Computed values

the gas-phase formation of GeCl(NH2)3 and HCl from GeCl2(NH2)2 and NH3 by protonolysis was studied in r2SCAN-D4//ωB97X-D3(BJ), where its reaction enthalpy ΔHr (298 K) equals 58.4 kJ mol⁻¹.
interstitial O near the interface of SiO2 on the polar faces of 4H-SiC (model 3) (0.1 Å into the 4H-SiC from interface 1, the Si face, (0001), of 4H-SiC against SiO2, bonded to 1 C + 1 Si at charge 0, Fermi level at the VBM of 4H-SiC, against O2 molecules) was studied in HISS (remark: one site in one model; not checked against measurements), where its defect formation energy E_f for q = 0 equals -1.10 eV.
Be on Os's site at the I2 stacking fault on (0001) in Os (osmium) (P63/mmc, no. 194) was studied in r2SCAN (remark: this method missed its lab check; the reference site may not be converged), where its change in fault energy per 1% of sites, estimated for a dilute random solid solution equals -19.5 mJ/m².
One He atom in a-Y2O3 (at one cell's bottleneck, in a ring of 3 Y and 3 O atoms, centred 1.68 Å from the nearest atom of the undisturbed glass, closest contact He to O 2.08 Å) was studied in transition-state theory on r2SCAN+rVV10 (remark: not checked against measurements; a learned potential made the glass; bonds of the glass change; uncertain by an order of magnitude or more; a real film may be far more permeable), where its log10(P in mol/m/s/Pa) for the given cell, dilute-gas regime, 25 °C equals -38.6, its log10(P in mol/m/s/Pa) for the given cell, dilute-gas regime, 200 °C equals -29.4 and its log10(P in mol/m/s/Pa) for the given cell, dilute-gas regime, 400 °C equals -24.7.
an isolated Ti adatom on Cu(110) under 1.5% biaxial tensile strain was studied in r2SCAN+rVV10, where its shortest distance to an Cu atom at the transition state of the lowest-barrier hop equals 2.41 Å, its height above the topmost atom of the clean surface at the saddle point of the lowest-barrier hop equals 1.20 Å, its Bader charge at the transition state for the most favourable hop equals 1.05 e and its abs(ms) of the adatom from Hirshfeld partitioning, saddle point of the lowest-barrier hop equals 1.66 μB.
Within transition-state theory on r2SCAN+rVV10, the reaction Al-O + HCl → Al-Cl + H-O of one molecule with one Al-O bond in a-Al2SiO5 (for a single typical 1.75 Å bond, target Al 4-fold coordinated by O, leaving O attached to 1 Si and 2 Al at 116° and 150° to the bond) (remark: not checked against measurements; a learned potential made the glass; the attacked bond doesn't fully break; a higher saddle may lie on the way; no tunnelling or back reaction) is found to have a lg A at 25 °C (prefactor A in s⁻¹, incl. ZPVE contribution) of 14.0, a lg A at 400 °C (prefactor A in s⁻¹, incl. ZPVE contribution) of 13.5 and a lg A at 900 °C (prefactor A in s⁻¹, incl. ZPVE contribution) of 13.3.
one nitrogen atom introduced into the amorphous TaC structure (averaged over cells) was studied in r2SCAN on a learned potential's geometries (remark: the chain of hops may not join up in DFT; an unconverged hop may be higher; a learned potential made the glass), where its mean elementary jump distance along the easiest system-spanning path equals 1.3 Å.
the aqueous-phase reaction of F⁻ with Si(OH)3-SiH2F (Si cluster model) that breaks the Si-Si bond (3 additional explicit H₂O, etchant at 1 mol L⁻¹, associative reaction path) was studied in LC-ωPBE-D3(BJ)/SMD//B3LYP-D4 (remark: this method missed its lab check), where its ΔG of the reactant complex vs. separated reactants (25 °C) equals 16.9 kJ mol⁻¹, its relative Gibbs energy of TS1 (Si-F formation, 25 °C, separated reactants taken as zero) equals 38.8 kJ mol⁻¹, its free energy of the adduct intermediate relative to the isolated reactants at 25 °C equals 27.1 kJ mol⁻¹, its free energy of the second transition state (Si–Si bond breaking with hydrogen transfer) with respect to the isolated reactants at 25 °C equals 70.4 kJ mol⁻¹ and its Gibbs energy ΔG of the post-reactive complex relative to the reactants at infinite separation (25 °C) equals -78.9 kJ mol⁻¹.
Within rev-vdW-DF2, the band of the Al-O stretch of O bonded to two Al and Ru (mixed with the bend of CH bonded to two C and Ru; one mode per cell) at the reacting site after the step O-H* + Ru(EtCp)2 → O-Ru(EtCp)* + EtCpH on hydroxylated α-Al2O3(0001) (15.3 bridging OH/nm²) (1.4 nm² supercell) (remark: not checked against measurements; the product may have lower forms) is found to have an IR intensity per cell with the field normal to the surface of 40 km/mol.
An O atom (bonded to 4 Zn; 2.73 Å from the defect) at an O vacancy holding two H (charge 0; as two H on metals; the missing O was bonded to 4 Zn; nearest metals Zn at 1.7 Å, Zn at 2.0 Å, Zn at 2.1 Å, Zn at 2.6 Å and In at 3.1 Å) in amorphous ternary oxide containing indium and zinc in a mole ratio of 1 to 5 was studied in r2SCAN (remark: such values missed their lab check; a learned potential made the glass), where its C_Q(¹⁷O) equals 4.43 MHz and its EFG asymmetry parameter η equals 0.20.
the third transition state in the aqueous cleavage of the Si-Si bond of SiH(SiH3)(OH)-SiH3 (a cluster model of silicon) by water (helped by NH3) (3 further explicit waters, etchant at 1 mol/L, associative path; at this point: H transfer) was studied in ωB97M-V/SMD//B3LYP-D4, where its IAO partial charge of the central Si equals 1.19 e and its net atomic charge of the leaving Si from IAO population analysis equals -0.04 e.
Within HSE06 ΔSCF on r2SCAN+rVV10 geometries, a surface Mg atom (bonded to 5 O, and to B of the adsorbate; level with the adsorbate-free surface's top heavy atom; one of 2 alike) beside reacted B2H6 (rearranged) on clean (100)-oriented MgO surface (0.71 nm⁻² coverage) (remark: its lab check passed, but had no case like this; its calibration, in a metal, may not carry over; other products may be lower) is found to have a Mg 2p3/2 binding energy (referenced to the vacuum level of the adsorbate-free surface, calibrated to one measured line) of 53.94 eV.
Bi_As in zinc-blende indium(III) arsenide (F-43m, no. 216) (defect conc. 1E20/cm³, charge 0) was studied in r2SCAN + T-matrix and Boltzmann transport (remark: this method missed its lab check; the host's gap nearly or wholly closes in this functional), where its average phonon-defect scattering rate at 0.5 THz equals 0.13 ns⁻¹, its average phonon-defect scattering rate at 1 THz equals 25 ns⁻¹, its average phonon-defect scattering rate at 1.5 THz equals 41 ns⁻¹ and its average phonon-defect scattering rate at 2 THz equals 32 ns⁻¹.
The reaction F(g) → F(surface) on initially unpassivated gold (111) surface with fluorine adsorbed to an areal density of 3.4 atoms/nm² (surface unit cell of 0.87 nm²) was studied in RPBE//r2SCAN+rVV10 (remark: r2SCAN+rVV10 missed its lab check), where its mean differential reaction energy over the range from zero to this coverage equals -2.29 eV.
A Cl atom (bonded to Ge of the surface; accepting an H bond from O) of reacted HfCl4 (split into Cl3HHfO (with OH from the slab, on O) and Cl (on Ge)) on Ge(100)-(2×1), with one OH and one H on each dimer, and every OH on the same side of the row (coverage 0.78 per nm²) was studied in HSE06 ΔSCF on r2SCAN+rVV10 geometries (remark: its lab check passed, but had no case like this; other products may be lower), where its Cl 2p3/2 binding energy (referenced to the vacuum level of the adsorbate-free surface, calibrated to one measured line) equals 203.44 eV.
An H atom (neighbours Zn at 1.77 Å (which has 4 O), In at 1.85 Å (4 O); nearest O at 2.45 and 2.54 Å) at an O vacancy holding one H (charge -1; as H on metal; the missing O was bonded to 2 In, 1 Ga and 1 Zn; nearest metals In at 1.8 Å, Zn at 1.9 Å, Ga at 2.3 Å, In at 2.6 Å and Zn at 3.0 Å) in amorphous InGaZnO4 was studied in LAK on r2SCAN geometries (remark: such values missed their lab check, which had only other elements; a learned potential made the glass; it may ionize in a larger cell; metals trap two of the electrons, and in HSE06 such forms are almost never as stable as charge +1), where its ²H C_Q equals 0.041 MHz and its EFG asymmetry parameter η equals 0.83.
the gas-phase dissociative electron attachment e⁻ + MoCl4(thf)2 → MoCl3(thf)2⁻ + Cl (thf: tetrahydrofuran) was studied in B2GP-PLYP-D3(BJ)//ωB97X-D3(BJ) (remark: not checked against measurements), where its thermodynamic threshold energy at 0 K equals 1.69 eV.
Within ωB97X-D3(BJ), the gas-phase silylation TS for MoOCl3 + Si2Cl6 → MoO(SiCl3)Cl2 + SiCl4 (on the doublet surface) is found to have a r(Si–Cl) for the bond being formed of 2.33 Å and a Mayer's bond order for the nascent silicon-chlorine bond of 0.64.
acetylacetone (Hacac) adsorbed on the Rh(100) surface (Hacac: acetylacetone (enol)) was studied in optB88-vdW//rev-vdW-DF2 (remark: the same calculation in rev-vdW-DF2 missed its lab check), where its E_ads (negative if bound) equals -2.11 eV and its energy of formation from CH4(g), H2O(g) and H2(g) equals 3.12 eV.
Within r2SCAN ΔSCF, the As_Ga–Be_Ga center in ZB gallium(III) arsenide (charge -1, atom: Be with 4 As at 2.29 Å, part of the defect) (remark: such values missed their lab check, which had only other elements; one k-point can split like atoms by about 0.3 eV; functionals differ on Be's initial-state shifts) is found to have an initial-state term of ΔEB(Be 1s) (reference: Be on the Ga site, defect charge -1) of 0.04 eV.
An In atom (neighbours O at 2.13, 2.16, 2.19, 2.20, 2.22 and 2.53 Å; nearest metal Zn at 3.24 Å; 5.16 Å from the defect) at an O vacancy holding one H (charge 0; as H on metal; the missing O was bonded to 2 In and 1 Zn; nearest metals In at 1.9 Å, Zn at 2.0 Å, In at 2.5 Å, Ga at 3.3 Å and In at 3.5 Å) in amorphous mixed oxide of indium, gallium and zinc in the atomic proportions 3:1:1 was studied in r2SCAN (remark: not checked against measurements; a learned potential made the glass; it may ionize in a larger cell; this method's Ga and In couplings were 30 to 70% too small in two measured radicals; the isotropic part lacks core polarization; this form is never the stable one in HSE06), where its isotropic hyperfine parameter a for In-115 equals 145 MHz, its smallest-magnitude principal value of the ¹¹⁵In hyperfine tensor equals 143 MHz, its ¹¹⁵In hyperfine interaction along the principal axis of second-strongest coupling equals 143 MHz and its largest-magnitude principal value of the ¹¹⁵In hyperfine tensor equals 150 MHz.
Within HSE06 on r2SCAN geometries, an O atom (bonded to 2 In and 1 Ga at 1.84 to 2.20 Å) in amorphous ternary oxide containing indium and gallium in a mole ratio of 1 to 1 (quenched structure 6, no defects) (remark: such values missed their lab check; a learned potential made the glass) is found to have a C_Q(¹⁷O) of 6.30 MHz.
Within HSE06 on r2SCAN geometries, an O atom (bonded to 3 In; 3.04 Å from the defect) at an O vacancy holding one H (charge -1; as H on metal; the missing O was bonded to 3 In and 1 Zn; nearest metals In at 1.8 Å, In at 2.3 Å, Zn at 2.7 Å, In at 3.7 Å and In at 3.8 Å) in amorphous In-Zn oxide (In:Zn = 2:1) (remark: such values missed their lab check; a learned potential made the glass; it may ionize in a larger cell; metals trap two of the electrons, and in HSE06 such forms are almost never as stable as charge +1) is found to have a C_Q(¹⁷O) of 4.63 MHz.
Within r2SCAN+rVV10, an MFM capacitor of tetragonal (P4mm) PbZr0.5Ti0.5O3 (001) with its Ir-terminated IrAl(001) top and bottom electrodes shorted (16 cation planes thick, ending in (Zr,Ti)O2 below and PbO above, ordered alloy, CsCl-type IrAl strained to fit the film, abrupt single-domain model, polarized toward the top interface, planes counted from the interface that the polarization points away from) (remark: not checked against measurements; the electrode is strained by up to 5.7%) is found to have a plane-resolved DOS at E = EF in cation plane no. 1 of 0.015 per eV per cation, a plane-resolved DOS at E = EF in cation plane no. 2 of 0.0012 per eV per cation, a plane-resolved DOS at E = EF in cation plane no. 3 of 0.00029 per eV per cation, a plane-resolved DOS at E = EF in cation plane no. 4 of 2.5e-05 per eV per cation, a plane-resolved DOS at E = EF in cation plane no. 5 of 7.8e-06 per eV per cation and a plane-resolved DOS at E = EF in cation plane no. 6 of 6.4e-07 per eV per cation.